Ca-substituted anatase TiO2 with 1 Ca on the Ti sublattice and 1 vacancy on the O sublattice per 12 f.u., most stable arrangement identified, unstressed, Cm (No. 8), ideal anatase frame with a ≤ b, mechanically clamped monodomain at 0 K by r2SCAN+rVV10 with PBEsol's Born charges and ε∞ (remark: this method missed its lab check) => mean static permittivity 39.1, static permittivity along a 38.5, static permittivity along b 55.5, static permittivity along c 23.2
the gas-phase reaction GeCl3(OtBu) → GeCl3(OH) + Me2C=CH2 by transition-state theory on PBE0-D3(BJ) (remark: not checked against measurements) => log10 of the high-pressure rate constant in s⁻¹ (200 °C) -7.1, log10 of the high-pressure rate constant in s⁻¹ (300 °C) -3.4, log10 of the high-pressure rate constant in s⁻¹ (400 °C) -0.8
loss of one I atom from adsorbed AlH2I to the Al/Rh-terminated RhAl(110) surface, leaving AlH2* and I* by harmonic transition-state theory on optB88-vdW//rev-vdW-DF2 (remark: the same calculation in rev-vdW-DF2 missed its lab check on barriers; the barrier may be far too high, as the path may not begin at the reactant's lowest pose; the saddle is mainly another motion than the bond's breaking) => log10 of the backward rate constant in s⁻¹ (300 °C, per site at unit coverages) 5.8, log10 of the reaction probability per collision from the gas (300 °C) 0.0
the aqueous cleavage of the Si-N bond of Si(NH2)F2-N(SiH3)2 (a cluster model of silicon nitride) by HF, 3 further explicit waters, etchant at 1 mol/L, associative path by PBE0-D3(BJ)/SMD//B3LYP-D4 (remark: this method missed its lab check) => Gibbs energy of the reactant complex relative to the separated reactants (25 °C) 24.5 kJ/mol, Gibbs energy of the first transition state relative to the separated reactants (Si-F forms and 4 H transfers, 25 °C) 39.7 kJ/mol, Gibbs energy of the first intermediate relative to the separated reactants (adduct, 25 °C) -31.0 kJ/mol, Gibbs energy of the second transition state relative to the separated reactants (Si-O forms, 25 °C) -15.6 kJ/mol, Gibbs energy of the second intermediate relative to the separated reactants (adduct, 25 °C) -35.0 kJ/mol, Gibbs energy of the third transition state relative to the separated reactants (3 H transfers, 25 °C) -7.0 kJ/mol